Calculated properties

| crystal | system | method | remark | e33 [C/m2] | e31 [C/m2] | e15 [C/m2] | effective piezoelectric stress coefficient e31,f of a clamped film [C/m2] |
|---|---|---|---|---|---|---|---|
| wurtzite GaN co-doped with Mg (16.7% of cation sites) and Ge (16.7% of cation sites) | zero pressure, one Ga32Mg8Ge8N48 SQS, single-domain state | LDA | not checked against measurements | 0.92 | -0.47 | -0.33 | -0.73 |